{"compound": "amorphous In-Ga oxide (In:Ga = 1:1)", "system": "O atom (bonded to 2 In and 1 Ga at 1.82 to 2.10 Å), defect-free, quenched sample 6", "method": "r2SCAN", "remark": "such values missed their lab check; a learned potential made the glass", "oxygen-17 quadrupolar coupling C_Q [MHz]": 4.95, "η (EFG)": 0.20}
{"compound": "non-crystalline In–Ga–Zn oxide with [In]:[Ga]:[Zn] = 4:1:1", "system": "O atom (bonded to 3 In; 3.97 Å from the defect) at interstitial H (charge -1; as H on metal; nearest metals Ga at 1.6 Å, In at 2.0 Å, In at 3.1 Å, In at 3.3 Å and In at 3.4 Å)", "method": "r2SCAN", "remark": "such values missed their lab check; a learned potential made the glass; usually not the lowest form at this charge; includes a lasting rearrangement of the glass", "oxygen-17 quadrupolar coupling C_Q [MHz]": 4.60, "η (EFG)": 0.18}
{"compound": "amorphous indium gallium oxide with an atomic In:Ga ratio of 2:1", "system": "O atom (bonded to 2 In and 2 Ga; 3.50 Å from the defect) at an O vacancy (charge +2; the missing O was bonded to 2 In and 2 Ga; nearest metals In at 1.8 Å, Ga at 2.1 Å, In at 2.2 Å, Ga at 2.6 Å and Ga at 3.4 Å)", "method": "r2SCAN", "remark": "such values missed their lab check; a learned potential made the glass; includes a lasting rearrangement of the glass", "oxygen-17 quadrupolar coupling C_Q [MHz]": -3.07, "η (EFG)": 0.38}
{"compound": "amorphous indium gallium oxide with an atomic In:Ga ratio of 1:2", "system": "O atom (of a hydroxyl; neighbours Ga at 1.88 Å (which has 5 O), Ga at 1.88 Å (5 O); H at 0.977 Å; 0.98 Å from the defect) at interstitial H (charge -1; as a hydroxyl; nearest metals Ga at 2.4 Å, Ga at 2.4 Å, Ga at 2.5 Å, In at 2.6 Å and Ga at 3.1 Å)", "method": "LAK on r2SCAN geometries", "remark": "such values missed their lab check; a learned potential made the glass; metals trap two of the electrons, and in HSE06 such forms are almost never as stable as charge +1; includes a lasting rearrangement of the glass", "oxygen-17 quadrupolar coupling C_Q [MHz]": 6.76, "η (EFG)": 0.88}
{"compound": "amorphous In-Zn oxide (In:Zn = 2:1)", "system": "O atom (bonded to 4 In; 3.32 Å from the defect) at interstitial H (charge +1; as a hydroxyl; nearest metals Zn at 2.4 Å, In at 2.6 Å, Zn at 2.8 Å, In at 2.9 Å and In at 2.9 Å)", "method": "HSE06 on r2SCAN geometries", "remark": "such values missed their lab check; a learned potential made the glass", "oxygen-17 quadrupolar coupling C_Q [MHz]": 2.28}
{"compound": "non-crystalline In–Ga–Zn oxide with [In]:[Ga]:[Zn] = 2:3:1", "system": "O atom (bonded to 2 Ga and 1 Zn; 2.62 Å from the defect) at an O vacancy (charge 0; the missing O was bonded to 1 In and 2 Ga; nearest metals In at 1.6 Å, Ga at 1.8 Å, Ga at 2.1 Å, In at 2.9 Å and In at 3.6 Å)", "method": "LAK on r2SCAN geometries", "remark": "such values missed their lab check; a learned potential made the glass", "oxygen-17 quadrupolar coupling C_Q [MHz]": -3.76}
{"compound": "amorphous indium zinc oxide with an atomic In:Zn ratio of 1:1", "system": "O atom (bonded to 2 In and 2 Zn; 3.82 Å from the defect) at an O vacancy with one H 2.0 Å away (charge -1; as H on metal; the missing O was bonded to 3 In and 1 Zn; the metals nearest to the vacant site are Zn at 1.5 Å, In at 2.0 Å, In at 2.3 Å, In at 2.8 Å and In at 3.0 Å)", "method": "HSE06 on r2SCAN geometries", "remark": "such values missed their lab check; a learned potential made the glass; it may ionize in a larger cell; metals trap two of the electrons, and in HSE06 such forms are almost never as stable as charge +1", "oxygen-17 quadrupolar coupling C_Q [MHz]": -3.74}
{"compound": "amorphous-phase Ga2O3", "system": "O atom (bonded to 3 Ga; 2.92 Å from the defect) at an O vacancy holding one H (charge -1; as H on metal; the missing O was bonded to 3 Ga; nearest metals Ga at 1.6 Å, Ga at 1.9 Å, Ga at 2.1 Å, Ga at 3.2 Å and Ga at 3.4 Å)", "method": "HSE06 on r2SCAN geometries", "remark": "such values missed their lab check; a learned potential made the glass; metals trap two of the electrons", "oxygen-17 quadrupolar coupling C_Q [MHz]": 5.25}